Calculated properties

Crystal & Space group & Case & Method & Remark & Result \\
\hline
Sn3SiGe5C9 & P31m, #157 & -2% (0001) biaxial strain & DFT-PBEsol & doubtful & energy relative to the unstrained cell 14.32 meV/atom \\
In4PAs3 & R3m, #160 & +4.5% (0001) biaxial strain, out-of-plane dimension fixed & DFT-PBEsol & - & energy relative to the unstrained cell 43.11 meV/atom; mean in-plane stress, positive in tension 5.049 GPa \\
Ba2ZrTiO6 & P4/mmm, #123 & -1% (110) biaxial strain & PET-OMAD-S (machine-learned potential) & - & energy relative to the unstrained cell 2.917 meV/atom; mean in-plane stress, positive in tension -3.524 GPa \\
zinc germanium nitride (ZnGeN2) & P3m1, #156 & +2.25% (0001) biaxial strain, out-of-plane dimension fixed & LAK & - & energy relative to the unstrained cell 14.28 meV/atom; mean in-plane stress, positive in tension 8.175 GPa \\
Tl2SnTe3 & C2/m, #12 & +1.2% (001) biaxial strain & DFT (LDA) & - & energy relative to the unstrained cell 1.435 meV/atom; mean in-plane stress, positive in tension 0.593 GPa \\
LuF3 & P-3m1 & -1.2% uniaxial strain along [0001] & SevenNet-0 (machine-learned potential) & - & energy relative to the unstrained cell 1.939 meV/atom; uniaxial stress, positive in tension -3.841 GPa \\
Pb3SnS2Se2 & Pmmm, #47 & -3% strain along [100], no Poisson relaxation & revPBE & - & energy relative to the unstrained cell 6.864 meV/atom; uniaxial stress, positive in tension -2.607 GPa \\
InGaAl2P4 & R3m, #160 & +0.75% strain applied along the [0001] axis & GFN1-xTB (tight binding) & - & energy relative to the unstrained cell 0.457 meV/atom; uniaxial stress, positive in tension 0.860 GPa \\
GeSiN2O & P2_1, #4 & +2% strain applied along the [010] axis & DFT-PBEsol & - & energy relative to the unstrained cell 3.864 meV/atom; uniaxial stress, positive in tension 5.122 GPa \\
Hf5CN4 & I4/mmm, #139 & -4.5% strain along [110], no Poisson relaxation & PET-OMat-S (machine-learned potential) & - & energy relative to the unstrained cell 47.66 meV/atom; uniaxial stress, positive in tension -31.57 GPa \\
Ge3Si3N8 & Imm2 & -2% biaxial strain in the (001) plane & PET-OMAD-S (machine-learned potential) & - & energy relative to the unstrained cell 11.55 meV/atom; mean in-plane stress, positive in tension -10.40 GPa \\
Cd4Zn2SSe5 & P3m1, #156 & -0.5% (0001) biaxial strain & Stillinger-Weber (force field) & - & energy relative to the unstrained cell 0.512 meV/atom; mean in-plane stress, positive in tension -0.651 GPa \\
Al2NP & P3m1, #156 & +2.4% (10-10) biaxial strain, out-of-plane dimension fixed & DFT (LDA) & - & energy relative to the unstrained cell 14.51 meV/atom; mean in-plane stress, positive in tension 6.338 GPa \\
AlIn5As6 & Cm, #8 & +2% strain along [010], no Poisson relaxation & DFT-PBEsol & - & energy relative to the unstrained cell 2.843 meV/atom; uniaxial stress, positive in tension 1.927 GPa \\
In6P3As2Sb & P3m1, #156 & -0.5% (0001) biaxial strain & PW91 & - & energy relative to the unstrained cell 0.409 meV/atom; mean in-plane stress, positive in tension -0.567 GPa \\
MnRh6Co & P-6m2, #187 & -3.6% strain applied along the [1-100] axis & MACE-MPA-0 (machine-learned potential) & - & energy relative to the unstrained cell 19.29 meV/atom; uniaxial stress, positive in tension -12.80 GPa \\